Task: estimate the linear response in PBEsol result for orthorhombic Lu₄OsRu (Cmmm, orthorhombic).
Answer: electron-phonon interaction constant λ 0.13

Task: estimate the r2SCAN+rVV10 with independent particles and HSE06's gap result for P8S3 (R3).
Answer: electronic contribution to the relative permittivity at the independent-particle level 6.18, spread in the absorption edge across light polarizations 0.06 eV, theoretical maximum solar cell efficiency for a film 500 nm thick 8.4 % and α(589 nm) 0.00 per μm

Task: estimate the DFT-r2SCAN result for orthorhombic S₄SnSr₃ (Cmc2₁, orthorhombic).
Answer: formation enthalpy -1.97 eV per atom

Task: estimate the rev-vdW-DF2 result for tetragonal Cl₄NReTl₂ (P4mm, tetragonal).
Answer: formation enthalpy -0.78 eV per atom